Simulation summary

Q: What does DFT (PBEsol) give for Ga3B3N5As [P3m1] (-1.6% biaxial strain in the (0001) plane) (remark: doubtful)?
A: The density of states within about 0.4 eV of the Fermi level is 0.112 states/eV per atom.

Q: What does DFT (PBEsol) give for AlMn2Nb [Fm-3m] (on the lattice of VMn2Al)?
A: The lowest optical phonon at the zone centre (negative if imaginary) is 277.5 cm⁻¹.